Calculated properties

Crystal & Space group & Case & Theory & Result \\
\hline
Cd3SSeTe & Cc & - & Stillinger-Weber (force field) & VRH shear modulus G 28.81 GPa; VRH-averaged elastic modulus E 72.82 GPa; maximum phonon frequency at Γ (simulation cell) 353.6 cm⁻¹; ΔE relative to the Cm ordered structure (71% unlike pairs) 0.710 meV atom⁻¹ \\
In2BAs3 & P3m1 & -0.5% uniaxial strain along [0001] & MACE-MPA-0 (machine-learned potential) & average volume per atom 24 A^3/atom \\